Simulation summary

When trigonal ZrTi5C4 (space group P3m1) is calculated with LDA, the density of states N(E) averaged over approximately E_F ± 0.2 eV is 0.315 states/eV per atom.
When L12 TiRh3 ([110], [001] shear strain component = +5.4%) is calculated with HSE03, the density of states N(E) averaged over approximately E_F ± 0.2 eV is 0.644 states/eV per atom and the Fermi-surface average of v_F is 5.371 10⁵ m/s.
We ran r2SCAN on monoclinic Ni2AgSn6 (space group C2/m) (under biaxial strain of +1.5% in the (001) plane) and found that its density of states N(E) averaged over approximately E_F ± 0.2 eV is 0.453 states/eV per atom, its elastic strain energy is 1.738 meV per atom and its mean in-plane normal stress in the tension-positive convention is 0.865 GPa.
When WSbBi (space group C2/m) is calculated with rev-vdW-DF2 (remark: doubtful: it relaxed to a cell whose proportions differ from the given one's by over 8%), the density of states N(E) averaged over approximately E_F ± 0.2 eV is 0.509 states/eV per atom.
When cubic Ti2Pt6B (space group Fm-3m) is calculated with AM05, the density of states N(E) averaged over approximately E_F ± 0.2 eV is 1.647 states/eV per atom and the largest local magnetic moment (spin contribution) is 0.000 Bohr magnetons.
We ran r2SCAN on body-centered cubic Sn and found that its density of states N(E) averaged over approximately E_F ± 0.2 eV is 0.558 states/eV per atom and its Fermi-surface average of v_F is 15.41 10⁵ m/s.
When rhombohedral Nb4PbC2 (space group R-3m) is calculated with r2SCAN+rVV10, the density of states N(E) averaged over approximately E_F ± 0.2 eV is 0.639 states/eV per atom.
We ran PBEsol+D3(BJ) on trigonal MgHg2S3 (space group P-3m1) (remark: doubtful: the average over energy may be far from the value at the Fermi level itself, and can even change the other way) and found that its density of states N(E) averaged over approximately E_F ± 0.2 eV is 0.331 states/eV per atom.
When monoclinic BaSrMgGa2Bi4 (space group Cm) is calculated with PBEsol (remark: doubtful), the density of states N(E) averaged over approximately E_F ± 0.2 eV is 0.239 states/eV per atom.
When tetragonal CoNi2Ge (space group P4/mmm) is calculated with PBEsol, the density of states N(E) averaged over approximately E_F ± 0.2 eV is 0.933 states/eV per atom, the Fermi-surface average of v_F is 1.634 10⁵ m/s, the near-E_F spin polarization is -46.61 % and the largest local magnetic moment (spin contribution) is 0.629 Bohr magnetons.
When tetragonal PbSn2ZnTe4 (space group P4mm) (at 2 GPa) is calculated with PBEsol, the density of states N(E) averaged over approximately E_F ± 0.2 eV is 0.239 states/eV per atom.
When Ta5Nb (space group P-3m1) (+1.5% uniaxial strain along [0001], other dimensions held) is calculated with vdW-DF3-opt1, the density of states N(E) averaged over approximately E_F ± 0.2 eV is 1.350 states/eV per atom.